CsTl3Cd2Ti2O8 (#81)
functional: BEEF-vdW
remark: doubtful: the cell and its end members may not have kept one structure
energy of mixing from Cs2CdTiO4 and Tl2CdTiO4 in the I-4 structure: 3.214 meV/atom